TASK gives gallium on the hafnium site near the interface of a-HfO2 on a-InGaZn4O7 (d = 6.0 Å from interface 2 into a-HfO2, local coordination 6 × O) (remark: one site in one model; a metastable level in HSE06; the glass itself may hold the carrier; a charge may be bound only by the small cell; the same calculation in HSE06 missed its lab check) an Et − Ev (0/-1), a-InGaZn4O7 of 0.29 eV.